First-principles data

Within harmonic transition-state theory on optB88-vdW//rev-vdW-DF2, SiFI3(ads) → SiI3(ads) + F(ads) on Ni-terminated δ-Ni2Si(100) (axes b < a < c) (remark: the same calculation in rev-vdW-DF2 missed its lab check on barriers; only an estimate, as no saddle converged; further bonds break past the saddle) is found to have a log10 of the forward rate coefficient in s⁻¹ at 200 °C of 7.3, a log10 of the forward rate coefficient in s⁻¹ at 300 °C of 8.3, a log10 of the forward rate coefficient in s⁻¹ at 400 °C of 9.0, a log10 kb (s⁻¹ per site, unit coverages) at 300 °C of 2.5 and a log10 of the reactive sticking coefficient at 300 °C of 0.0. Within harmonic transition-state theory on optB88-vdW//rev-vdW-DF2, CH3NH* dissociation to CH3N* + H* on the IrAl(110) surface exposing both Al and Ir (remark: the same calculation in rev-vdW-DF2 missed its lab check on barriers) is found to have a log10 of the forward rate coefficient in s⁻¹ at 200 °C of 5.8, a log10 of the forward rate coefficient in s⁻¹ at 300 °C of 7.2, a log10 of the forward rate coefficient in s⁻¹ at 400 °C of 8.2 and a log10 kb (s⁻¹ per site, unit coverages) at 300 °C of 3.0. *HCOOH + *O → *HCOO + *OH on Ru(10-11) was studied in harmonic transition-state theory on optB88-vdW//rev-vdW-DF2 (remark: the same calculation in rev-vdW-DF2 missed its lab check on barriers), where its log10 of the forward rate coefficient in s⁻¹ per surface site at 200 °C, for unit coverages of the reactants equals 13.0, its log10 of the forward rate coefficient in s⁻¹ per surface site at 300 °C, for unit coverages of the reactants equals 13.1, its log10 of the forward rate coefficient in s⁻¹ per surface site at 400 °C, for unit coverages of the reactants equals 13.1 and its log10 kb (s⁻¹ per site, unit coverages) at 300 °C equals 7.5. Within harmonic transition-state theory on r²SCAN+rVV10//rev-vdW-DF2, the reaction Rh(acac)(cod)* + O* → Rh(acac)* + cyclo[CH(O)CH2CH2CHCHCH2CH2CH]* on Rh(111) (acac: acetylacetonate, cod: 1,5-cyclooctadiene) (remark: the same calculation in rev-vdW-DF2 missed its lab check on barriers; the path may rise further; only an estimate, as no saddle converged; the slab's lower magnetic state isn't used) is found to have a log10 of the forward rate coefficient in s⁻¹ per surface site at 200 °C, for unit coverages of the reactants of -14.7, a log10 of the forward rate coefficient in s⁻¹ per surface site at 300 °C, for unit coverages of the reactants of -9.7, a log10 of the forward rate coefficient in s⁻¹ per surface site at 400 °C, for unit coverages of the reactants of -6.2 and a log10 kb (s⁻¹ per site, unit coverages) at 300 °C of 1.9. Within harmonic transition-state theory on RPBE//rev-vdW-DF2, the reaction Mo(acac)* + H* → Mo* + Hacac* on Mo(110) (Hacac: acetylacetone (enol), acac: acetylacetonate) (remark: the barrier may be far too high, as the path may not begin at the reactant's lowest pose; only an estimate, as no saddle converged) is found to have a log10 of the forward rate coefficient in s⁻¹ per surface site at 200 °C, for unit coverages of the reactants of -6.0, a log10 of the forward rate coefficient in s⁻¹ per surface site at 300 °C, for unit coverages of the reactants of -2.8, a log10 of the forward rate coefficient in s⁻¹ per surface site at 400 °C, for unit coverages of the reactants of -0.6 and a log10 kb (s⁻¹ per site, unit coverages) at 300 °C of 8.8. Within harmonic transition-state theory on rev-vdW-DF2, the elementary step CH2C* + * → CH2* + C* on Ni(111) (remark: this method missed its lab check on barriers) is found to have a log10 of the forward rate coefficient in s⁻¹ at 200 °C of -3.3, a log10 of the forward rate coefficient in s⁻¹ at 300 °C of -0.4, a log10 of the forward rate coefficient in s⁻¹ at 400 °C of 1.6 and a log10 kb (s⁻¹ per site, unit coverages) at 300 °C of 5.8. Within harmonic transition-state theory on r²SCAN+rVV10//rev-vdW-DF2, SiF2N(CH3)2_ad → SiFN(CH3)2_ad + F_ad on TiSi2(021) (C49 phase, Si termination, axes b > c > a) (remark: the same calculation in rev-vdW-DF2 missed its lab check on barriers) is found to have a log10 of the forward rate coefficient in s⁻¹ at 200 °C of 6.8, a log10 of the forward rate coefficient in s⁻¹ at 300 °C of 7.9, a log10 of the forward rate coefficient in s⁻¹ at 400 °C of 8.7 and a log10 kb (s⁻¹ per site, unit coverages) at 300 °C of 7.8. Within harmonic transition-state theory on rev-vdW-DF2, the reaction Al(CH3)2Cl* → Al(CH3)Cl* + CH3* on Al-terminated γ-TiAl(110) (remark: this method missed its lab check on barriers) is found to have a log10 of the forward rate coefficient in s⁻¹ at 200 °C of 11.8, a log10 of the forward rate coefficient in s⁻¹ at 300 °C of 12.0, a log10 of the forward rate coefficient in s⁻¹ at 400 °C of 12.1, a log10 kb (s⁻¹ per site, unit coverages) at 300 °C of 10.7 and a log10 of the reactive sticking coefficient at 300 °C of 0.0. CH2CHCH* dissociation to CHCHCH* + H* on the TiN(100) surface exposing both N and Ti was studied in harmonic transition-state theory on r²SCAN+rVV10//rev-vdW-DF2 (remark: the same calculation in rev-vdW-DF2 missed its lab check on barriers), where its log10 of the forward rate coefficient in s⁻¹ at 200 °C equals -4.4, its log10 of the forward rate coefficient in s⁻¹ at 300 °C equals -1.6, its log10 of the forward rate coefficient in s⁻¹ at 400 °C equals 0.3 and its log10 kb (s⁻¹ per site, unit coverages) at 300 °C equals 6.3. Within harmonic transition-state theory on r²SCAN+rVV10//rev-vdW-DF2, decomposition of adsorbed Ir(CH2CHCH2)(CO) to adsorbed Ir(CH2CHCH2) and adsorbed CO on the Ir(211) surface (remark: the same calculation in rev-vdW-DF2 missed its lab check on barriers) is found to have a log10 of the forward rate coefficient in s⁻¹ at 200 °C of 5.4, a log10 of the forward rate coefficient in s⁻¹ at 300 °C of 6.6, a log10 of the forward rate coefficient in s⁻¹ at 400 °C of 7.5 and a log10 kb (s⁻¹ per site, unit coverages) at 300 °C of 4.1. Within harmonic transition-state theory on optB88-vdW//rev-vdW-DF2, C2H6(a) → 2 CH3(a) over the Co/Si-terminated CoSi(100) facet (remark: the same calculation in rev-vdW-DF2 missed its lab check on barriers) is found to have a log10 of the forward rate coefficient in s⁻¹ at 200 °C of -11.0, a log10 of the forward rate coefficient in s⁻¹ at 300 °C of -6.9, a log10 of the forward rate coefficient in s⁻¹ at 400 °C of -4.0, a log10 kb (s⁻¹ per site, unit coverages) at 300 °C of -5.9 and a log10 of the reactive sticking coefficient at 300 °C of -18.3. Within harmonic transition-state theory on optB88-vdW//rev-vdW-DF2, the surface reaction Al(C2H5)2(CH3O)_ads → Al(C2H5)2_ads + CH3O_ads on Al3Ta(110), Al termination (remark: the same calculation in rev-vdW-DF2 missed its lab check on barriers) is found to have a log10 of the forward rate coefficient in s⁻¹ at 200 °C of 8.0, a log10 of the forward rate coefficient in s⁻¹ at 300 °C of 8.9, a log10 of the forward rate coefficient in s⁻¹ at 400 °C of 9.4, a log10 kb (s⁻¹ per site, unit coverages) at 300 °C of 12.6 and a log10 of the reactive sticking coefficient at 300 °C of 0.0.